Calculated properties

At the SevenNet-l3i5 (machine-learned potential) level, tantalum nitride (Ta<sub>4</sub>N<sub>5</sub>) [#87] (under biaxial strain of +2% in the (110) plane, other dimensions fixed) shows an energy relative to the unstrained cell of 19.21 meV/atom and a mean in-plane stress, positive in tension of 12.83 GPa.
According to r²SCAN+D3(BJ), Hf<sub>2</sub>TiS<sub>3</sub>Se<sub>3</sub> [#8] ((001) plane strained biaxially by +0.75%) has an energy relative to the unstrained cell of 1.139 meV/atom and a mean in-plane stress, positive in tension of 1.196 GPa.
According to r²SCAN, Ga<sub>3</sub>AsSb<sub>2</sub> [#156] ((0001) plane strained biaxially by +2%) has an energy relative to the unstrained cell of 8.266 meV/atom and a mean in-plane stress, positive in tension of 2.442 GPa.
According to GFN1-xTB (tight binding), wurtzite Si<sub>0.5</sub>Ge<sub>0.5</sub> [#186] ((0001) plane strained biaxially by -1.6%) has an energy relative to the unstrained cell of 6.375 meV/atom and a mean in-plane stress, positive in tension of -2.825 GPa.
At the MACE-MPA-0 (machine-learned potential) level, a 2D sheet of ZrSnSSe<sub>3</sub> (uniaxial ε = +1.2% along the shortest lattice translation) shows an energy relative to the unstrained cell of 1.012 meV/atom and a uniaxial stress, positive in tension of 0.627 N/m.
At the PBEsol level, barium zirconium titanium oxide (Ba<sub>2</sub>ZrTiO<sub>6</sub>) [#225] (uniaxial strain ∥ [001]: +1%, transverse dimensions constant) shows an energy relative to the unstrained cell of 1.141 meV/atom and a uniaxial stress, positive in tension of 3.028 GPa.
At the PBEsol level, IrO2 [Pa-3] (+2% biaxial strain in the (111) plane, other dimensions held) shows an energy relative to the unstrained cell of 17.49 meV/atom and a mean in-plane stress, positive in tension of 13.79 GPa.
At the MACE-MPA-0 (machine-learned potential) level, a 2D sheet of thallium iodide (TlI) (under an in-plane biaxial strain of +1.5%) shows an energy relative to the unstrained cell of 2.189 meV/atom and a mean in-plane stress, positive in tension of 0.354 N/m.
According to AM05, oldhamite (CaS) ((111) plane strained biaxially by +2.4%) has an energy relative to the unstrained cell of 8.596 meV/atom and a mean in-plane stress, positive in tension of 2.552 GPa.
According to revPBE+D3, ordered GaTe<sub>0.5</sub>Se<sub>0.5</sub> [#160] (uniaxially strained by +2.25% along [1-100]) has an energy relative to the unstrained cell of 2.640 meV/atom and a uniaxial stress, positive in tension of 1.458 GPa.
According to MACE-MPA-0 (machine-learned potential), rock-salt EuO (uniaxially strained by +1% along [111]) has an energy relative to the unstrained cell of 0.767 meV/atom and a uniaxial stress, positive in tension of 1.498 GPa.
At the SevenNet-l3i5 (machine-learned potential) level, yttrium manganese cobalt oxide (Y<sub>2</sub>MnCoO<sub>6</sub>) [#187] ((11-20) plane strained biaxially by -2%) (remark: not the ground state) shows an energy relative to the unstrained cell of 5.910 meV/atom and a mean in-plane stress, positive in tension of -3.844 GPa.
According to r²SCAN, ruthenium vanadium tungsten oxide (RuV<sub>2</sub>WO<sub>10</sub>) [#31] (under biaxial strain of +3% in the (001) plane, other dimensions fixed) (remark: doubtful) has an energy relative to the unstrained cell of 18.12 meV/atom.
At the PBE+D3(BJ) level, 1T-HfS<sub>2</sub> ((0001) plane strained biaxially by -3.6%) shows an energy relative to the unstrained cell of 32.70 meV/atom and a mean in-plane stress, positive in tension of -7.082 GPa.
According to rev-vdW-DF2, wurtzite AlN (uniaxial strain ∥ [11-20]: -2.25%, transverse dimensions constant) has an energy relative to the unstrained cell of 6.550 meV/atom and a uniaxial stress, positive in tension of -8.971 GPa.
According to PBEsol, ordered Hg<sub>0.5</sub>Zn<sub>0.5</sub>Se [#160] ((0001) plane strained biaxially by +1%) has an energy relative to the unstrained cell of 1.193 meV/atom and a mean in-plane stress, positive in tension of 0.906 GPa.
According to PET-OMAD-S (machine-learned potential), Mg<sub>2</sub>GeSiN<sub>4</sub> [#7] (uniaxially strained by +2% along [100]) has an energy relative to the unstrained cell of 3.476 meV/atom and a uniaxial stress, positive in tension of 5.034 GPa.
At the MACE-MPA-0 (machine-learned potential) level, wurtzite LiCl ((0001) plane strained biaxially by -2.4%) shows an energy relative to the unstrained cell of 3.371 meV/atom and a mean in-plane stress, positive in tension of -1.073 GPa.
According to PBEsol, ordered Hf<sub>0.5</sub>Zr<sub>0.5</sub>O<sub>2</sub> [#11] ((001) plane strained biaxially by -1%) has an energy relative to the unstrained cell of 2.339 meV/atom and a mean in-plane stress, positive in tension of -3.242 GPa.
At the PET-OMat-S+D3(BJ) (machine-learned potential) level, beta-GaS ((0001) plane strained biaxially by -0.8%) shows an energy relative to the unstrained cell of 1.165 meV/atom and a mean in-plane stress, positive in tension of -1.109 GPa.
At the MACE-MPA-0 (machine-learned potential) level, lithium tin nitride (Li<sub>2</sub>SnN<sub>2</sub>) [#164] (+2.25% shear deformation between [0001] and [1-100]) shows an energy relative to the unstrained cell of 1.192 meV/atom and a shear stress of 1.638 GPa.
According to PET-OMat-S (machine-learned potential), a 2D sheet of vanadium tin sulfide (VSnS<sub>4</sub>) (uniaxially strained in-plane by -1%, normal to a shortest lattice vector) has an energy relative to the unstrained cell of 0.758 meV/atom and a uniaxial stress, positive in tension of -0.687 N/m.
At the PBEsol level, strontium lanthanum gallium oxide (SrLaGaO<sub>4</sub>) [#107] ((110) plane strained biaxially by +1.5%) shows an energy relative to the unstrained cell of 4.630 meV/atom and a mean in-plane stress, positive in tension of 3.972 GPa.
According to rigid-ion Morse (force field), ordered Ge<sub>0.5</sub>Si<sub>0.5</sub>O<sub>2</sub> [#65] ((001) plane strained biaxially by +0.8%) has an energy relative to the unstrained cell of 1.605 meV/atom and a mean in-plane stress, positive in tension of 3.564 GPa.